Calculated properties

When sodium tetrathiotantalate (Na3TaS4) (R3c, no. 161) is calculated with GGA-PBE, the total magnetic moment per atom is 0.00 μ_B/atom.

We ran r²SCAN on Cr2LiN2 (I4/mmm, no. 139) and found that its heat of formation is -0.64 eV per atom.